Computed values

Calculations on Sc2Nb4Zn [I4/mmm] with PBEsol yield a theoretical density of 6.82 g/cm³, an energy above the convex hull of competing phases of 87 meV atom⁻¹ and a DOS at the Fermi level of 1.28 per eV per atom. With r²SCAN, we obtain for MgAlIrS4 [Imma] a theoretical density of 4.81 g/cm³, an energy above the convex hull of competing phases of 80 meV atom⁻¹ and an E_coh of 4.50 eV/atom. With r2SCAN+U, we obtain for NaMo2O6 [P4/n] a theoretical density of 4.64 g/cm³, an energy above the convex hull of competing phases of 58 meV atom⁻¹ and a DOS at the Fermi level of 0.12 per eV per atom. Calculations on BiCoTeO6 [P-31c] with r2SCAN+U yield a theoretical density of 7.31 g/cm³ and an energy above the convex hull of competing phases of -43 meV atom⁻¹. With r²SCAN, we obtain for CaThSe2 [R-3m] a theoretical density of 6.91 g/cm³, an energy above the convex hull of competing phases of 81 meV atom⁻¹, an E_coh of 5.21 eV/atom and a DOS at the Fermi level of 0.50 per eV per atom. With r²SCAN, we obtain for Sc6Sn2O [P-3m1] a theoretical density of 4.84 g/cm³, an energy above the convex hull of competing phases of 6 meV atom⁻¹, an E_coh of 4.87 eV/atom and a DOS at the Fermi level of 0.56 per eV per atom. With r2SCAN+rVV10, we obtain for WMoSe3S [Pmn21] a theoretical density of 7.58 g/cm³ and an E_coh of 5.01 eV/atom. With r²SCAN, we obtain for Cs2CrH5 [P4/mmm] a theoretical density of 3.21 g/cm³, an energy above the convex hull of competing phases of 10 meV atom⁻¹ and an E_coh of 2.29 eV/atom. With r²SCAN, we obtain for V5P9 [Cm] a theoretical density of 4.69 g/cm³, an energy above the convex hull of competing phases of 14 meV atom⁻¹, an E_coh of 4.53 eV/atom and a DOS at the Fermi level of 0.13 per eV per atom. In the lab, MnNb2O6 (columbite, Pbcn) shows a density of 5.26 g/cm³ (pycnometry). Calculations on MnNb2O6 [P4_2/mnm] with r2SCAN+U yield a theoretical density of 5.27 g/cm³ and an energy above the convex hull of competing phases of 39 meV atom⁻¹. Calculations on Cs2GeTe3 [C2/m] with r2SCAN+rVV10 yield a theoretical density of 4.51 g/cm³, an energy above the convex hull of competing phases of 14 meV atom⁻¹ and an E_coh of 2.98 eV/atom. When WTe2 (orthorhombic, Pmn21) is measured, the density is 9.44 g/cm³. With r2SCAN+rVV10, we obtain for 2H-WTe2 [P6_3/mmc] a theoretical density of 9.46 g/cm³, an energy above the convex hull of competing phases of 30 meV atom⁻¹ and an E_coh of 4.55 eV/atom. Experimentally, Pb2P2Se6 (monoclinic, P21/c) has a density of 6.1 g/cm³ (X-ray). With r²SCAN, we obtain for Pb2P2Se6 [R-3] a theoretical density of 5.38 g/cm³, an energy above the convex hull of competing phases of 31 meV atom⁻¹ and an E_coh of 3.14 eV/atom. With r2SCAN+rVV10, we obtain for GaIrSe3 [P-3m1] a theoretical density of 7.51 g/cm³, an energy above the convex hull of competing phases of 47 meV atom⁻¹, an E_coh of 4.24 eV/atom and a DOS at the Fermi level of 0.11 per eV per atom. With vdW-DF3-opt2, we obtain for Li4Bi3 [Immm] a theoretical density of 6.91 g/cm³, an energy above the convex hull of competing phases of 31 meV atom⁻¹ and a DOS at the Fermi level of 0.31 per eV per atom. Calculations on Li3Mn5Ni5Ge5 [Pmmn] with r²SCAN yield a theoretical density of 6.55 g/cm³, an energy above the convex hull of competing phases of 156 meV atom⁻¹, an E_coh of 3.72 eV/atom and a DOS at the Fermi level of 0.45 per eV per atom. Calculations on InTaO3 [Fd-3m] with r²SCAN yield a theoretical density of 7.71 g/cm³ and a DOS at the Fermi level of 0.054 per eV per atom. Calculations on Ca4LaBiTa2O12 [P1] with r²SCAN yield a theoretical density of 6.48 g/cm³, an energy above the convex hull of competing phases of 17 meV atom⁻¹ and an E_coh of 6.36 eV/atom. Experiment gives CoNb2O6 (Pbcn) a density of 5.56 g/cm³. Calculations on CoNb2O6 [P4_2/mnm] with r2SCAN+U yield a theoretical density of 5.48 g/cm³ and an energy above the convex hull of competing phases of 24 meV atom⁻¹. In experiments on FeOF (rutile, P42/mnm), the density is 4.55 g/cm³ (single crystal, X-ray density, X-ray cell). With r²SCAN, we obtain for FeOF [Pmn2_1] a theoretical density of 4.61 g/cm³, an energy above the convex hull of competing phases of -4 meV atom⁻¹ and an E_coh of 4.90 eV/atom. With r²SCAN, we obtain for WFe2Zn [Fm-3m] a theoretical density of 11.57 g/cm³, an energy above the convex hull of competing phases of 134 meV atom⁻¹, an E_coh of 4.57 eV/atom and a DOS at the Fermi level of 0.28 per eV per atom. With r2SCAN+rVV10, we obtain for Ti3Ru3AsP2 [Pnma] a theoretical density of 7.68 g/cm³, an energy above the convex hull of competing phases of 13 meV atom⁻¹, an E_coh of 6.01 eV/atom and a DOS at the Fermi level of 0.72 per eV per atom. In the lab, HfTiO4 (Pbcn) shows a density of 7.21 g/cm³. With r²SCAN, we obtain for HfTiO4 [P2_1/c] a theoretical density of 6.81 g/cm³ and an E_coh of 7.26 eV/atom. With r²SCAN, we obtain for TiTa5B12 [P6/mmm] a theoretical density of 11.08 g/cm³, an energy above the convex hull of competing phases of 38 meV atom⁻¹, an E_coh of 7.37 eV/atom and a DOS at the Fermi level of 0.28 per eV per atom. Calculations on Ni2ZnIn [Fm-3m] with r²SCAN yield a theoretical density of 9.23 g/cm³, an energy above the convex hull of competing phases of 84 meV atom⁻¹, an E_coh of 3.43 eV/atom and a DOS at the Fermi level of 0.51 per eV per atom. When Ta2O5 (orthorhombic) is measured, the density is 8.27 g/cm³. When Ta2O5 (phase not stated) is measured, the cohesive energy is 7.16 eV per atom (atomization enthalpy at 298 K, from measured heats, thermochemical cycle). Calculations on B-Ta2O5 with r²SCAN yield a theoretical density of 8.75 g/cm³, an energy above the convex hull of competing phases of -112 meV atom⁻¹ and an E_coh of 7.35 eV/atom. With r2SCAN+rVV10, we obtain for TlSb2I3 [C2/m] a theoretical density of 5.90 g/cm³, an energy above the convex hull of competing phases of 63 meV atom⁻¹ and an E_coh of 2.38 eV/atom. Calculations on SrOs3RhB4 [I-4] with r²SCAN yield a theoretical density of 12.28 g/cm³, an energy above the convex hull of competing phases of 174 meV atom⁻¹, an E_coh of 6.44 eV/atom and a DOS at the Fermi level of 0.62 per eV per atom. When ReI3 (phase not stated) is measured, the density is 6.37 g/cm³. With r²SCAN, we obtain for ReI3 [R-3m] a theoretical density of 5.88 g/cm³, an energy above the convex hull of competing phases of 13 meV atom⁻¹ and an E_coh of 2.88 eV/atom. With r²SCAN, we obtain for Ag2PdO3 [P6_3cm] a theoretical density of 7.63 g/cm³, an energy above the convex hull of competing phases of 28 meV atom⁻¹ and an E_coh of 3.36 eV/atom. Calculations on Ca3GeO [Pnma] with r²SCAN yield a theoretical density of 3.32 g/cm³, an energy above the convex hull of competing phases of -21 meV atom⁻¹ and an E_coh of 4.34 eV/atom. With r2SCAN+rVV10, we obtain for BaSn2P2 [R-3m] a theoretical density of 5.30 g/cm³, an energy above the convex hull of competing phases of 6 meV atom⁻¹ and an E_coh of 3.86 eV/atom.